| crystal | space group | system | theory | density of states within about 0.4 eV of the Fermi level [states/eV per atom] |
|---|---|---|---|---|
| Ag2Cu3Al2 | P3m1 | Pd substituting for Ag (next to 9 Ag and 3 Al), 25% Pd | rSCAN | 0.259 |